1. In2AlN3 (space group Cmc21): QSGW E$_g$^dir (QSGW) 2.93 eV